Calculated properties

Q: What does r²SCAN+rVV10 give for Hg2HfCl6 [P312]?
A: The volumetric mass density is 4.55 g/cc, the E_compound − E_competing phases is 81 meV atom⁻¹ and the cohesive energy of the solid is 3.23 eV atom⁻¹.